- Fe<sub>2</sub>Co<sub>3</sub>Cu<sub>3</sub> (P-4m2, tetragonal): DFT-PBEsol magnetization M 1.30 Bohr magnetons per atom
- MnFe6Co (I4/mmm): DFT-PBE magnetization M 2.11 Bohr magnetons per atom
- LuNiSi3 (Cmmm): DFT-PBE magnetization M 0.00 Bohr magnetons per atom
- Fe7Ru (Im-3m): DFT (LDA) magnetization M 1.84 Bohr magnetons per atom
- Hf<sub>2</sub>VCN<sub>2</sub> (I4mm, tetragonal): SCAN (remark: not the ground state) magnetization M 0.00 Bohr magnetons per atom
- CoCu (P-6m2, hexagonal): DFT-PBEsol magnetization M 0.78 Bohr magnetons per atom
- L12 trinickel aluminide, P = 16 GPa: DFT-PBE magnetization M 0.15 Bohr magnetons per atom; vs lab value: Ni3Al (L12, Pm-3m) at ambient pressure: saturation moment per atom 0.0575 μB
- spinel MgNi<sub>2</sub>O<sub>4</sub>: DFT-PBEsol magnetization M 0.29 Bohr magnetons per atom